Simulation summary

Formula	Space group	Case	Theory	Remark	Result	measured
In2AlBi3	I-4m2	-	r2SCAN+rVV10	-	volume 35.8 Å3/atom	-
strontium metasilicate	C2/c, No. 15	temperature: 300	Boltzmann equation in PET-MAD, on a structure that the potential relaxed and DFT didn't	-	relative coherence contribution to the lattice thermal conductivity at room temperature (BTE, machine-learned potential) 13.21 %; Γ_4ph/Γ_total of heat-carrying modes (300 K, BTE, ML potential) 7.1 %; mean free path above which phonons carry half of the heat at room temperature (Boltzmann transport, machine-learned potential) 20.3 nm; a-axis lattice thermal conductivity at room temperature (BTE, machine-learned potential) 2.42 W/(m·K); κ_lat along the b axis at room temperature from the phonon Boltzmann equation with a machine-learned potential 2.39 W/(m·K); c-axis lattice thermal conductivity at room temperature from the Boltzmann transport equation with a machine-learned potential 2.72 W/(m·K)	-
Nd2Rh3Pb5	Cmc21	gap: HSE06	r2SCAN, with independent particles	-	film thickness required to reach an optical density of 3 at 193 nm 50 nm; Re(ñ) of the film at 193 nm 1.12; extinction coefficient k of the film at 193 nm 2.22	-
barium yttrium oxide	Pnma, No. 62	-	DFT-r2SCAN	-	lattice thermal conductivity along the most conductive direction at room temperature (r2SCAN) 8.65 W/(m·K)	-
RaZnOS	Cmcm, No. 63	temperature: 300, mass of: Ra, mass: 137.3	Boltzmann equation in the hybrid HSE06, with Ra's mass set to 137.3	-	coherence fraction κC/κL at room temperature (HSE06 phonon BTE, one element's mass changed) 5.11 %; four-phonon scattering fraction for heat-carrying phonons at room temperature (BTE, HSE06, one element's mass changed) 10.2 %; phonon mean free path at 50% cumulative lattice thermal conductivity at room temperature (BTE, HSE06, one element's mass changed) 23.8 nm; a-axis phonon thermal conductivity κph at room temperature from HSE06 Boltzmann transport with one element's mass artificially changed 2.98 W/(m·K); lattice thermal conductivity along the b axis at room temperature from the Boltzmann transport equation in HSE06 with the atomic mass of one element changed 2.21 W/(m·K); κph parallel to c at room temperature from the Peierls–Boltzmann equation at the HSE06 level, with one element assigned a different mass 3.94 W/(m·K)	-
CoAl2(111) surface	Fd-3m, No. 227	no spin	DFT-r2SCAN	-	WF 3.73 eV	-
perovskite MgNi3C	-	-	DFT-r2SCAN	the magnetic order is undecided	largest atom-resolved magnetic moment 0.16 μB; magnetization 0.12 T; magnitude of the spin polarisation P at the Fermi energy 65 %; energetic preference for ferromagnetism over the lowest-lying alternative ordering 1 meV per magnetic atom	-
zircon-type yttrium orthovanadate	-	-	DFT-r2SCAN	-	modulus of rigidity (G) 53 GPa; E 141 GPa	Young's modulus 133 GPa
CuSn2As3	Cc, No. 9	-	DFT-r2SCAN	-	theoretical density 5.69 g/cm3; energy relative to competing phases -48 meV/atom; cohesive energy per atom 3.27 eV atom⁻¹; DOS(EF) 0.01 per eV per atom	-
Rh2In2Sn	P-3m1, No. 164	-	r2SCAN+rVV10	-	volume 18.9 Å3/atom	-
In2GeTe	I-42d, No. 122	-	TASK	-	calculated difference between the minimum direct gap and the fundamental gap with the TASK functional 0.00 eV	-
BaAu4Ga4	P42/nmc	-	DFT-r2SCAN	-	frequency of the highest optical mode at q = 0 neglecting LO–TO splitting 189 cm-1; min. optical phonon freq. -20 cm-1	-
Ti5Si2N3	R-3m	-	DFT-r2SCAN	-	electrical resistivity of a square nanowire 8 nm wide at room temperature (r2SCAN, with any SOC correction) 33.5 μΩ cm; Drude relaxation time at room temperature (r2SCAN, with any spin-orbit correction) 11.6 fs; electrical resistivity due to phonon scattering at 77 K in the Ziman approximation, using r2SCAN with any correction for spin-orbit interaction 2.66 μΩ cm; r2SCAN plasma energy including any spin-orbit correction 3.64 eV; (1/ρ)(dρ/dT) of the phonon-limited resistivity at room temperature in r2SCAN with any SOC correction 0.438 % per K; ratio of the largest to the smallest principal resistivity 5.34	-
Sr8Bi4OF2	I4/mmm	-	DFT-r2SCAN	-	magnetic moment 0.00 Bohr magnetons per atom	-
CsCl-type FeCo	-	-	revTPSS	-	magnetic moment 2.29 Bohr magnetons per atom	saturation moment per atom 2.4 μB (nearly complete atomic order)
PrGeO(10-11) surface	R-3m, No. 166	-	DFT-r2SCAN	may be polar	surface energy σ 0.97 J m-2	-
skutterudite KCo4Sb12	-	-	DFT-r2SCAN	-	rms electron velocity at the Fermi level 3.26 10⁵ m/s; unscreened plasma frequency along a 1.62 eV; ωp (E ∥ b) 1.62 eV; intraband plasma frequency for c-axis polarisation 1.62 eV	-
Y3InTe2	C2/m, No. 12	-	r2SCAN+rVV10	-	enthalpy of formation -1.25 eV atom⁻¹	-
BaSn2P2(0001) surface	R-3m, No. 166	-	DFT-r2SCAN	-	ionization potential 4.08 eV	-
Zn4Sn2O7(O3)	Imm2, No. 44	-	DFT-r2SCAN	-	largest principal value of the r2SCAN BTE lattice thermal conductivity tensor at room temperature 2.69 W/(m·K)	-
Ti6C5	C2/m	-	phonons alone in r2SCAN, at 300 K	-	electron λ_mfp (300 K, r2SCAN) 12.2 nm	-
SrAgBi	P63/mmc, No. 194	-	DFT-PBEsol	-	modulus of rigidity (G) 25 GPa; E 64 GPa	-
ZrSnO4	P2/c, No. 13	temperature: 900, bands: hse06, carriers: holes, doping: 19	perturbation theory (r2SCAN)	-	ε∞ (AMSET input) 4.4	-
SbTeI	C2/m	-	rev-vdW-DF2	-	magnetic moment 0.00 Bohr magnetons per atom	-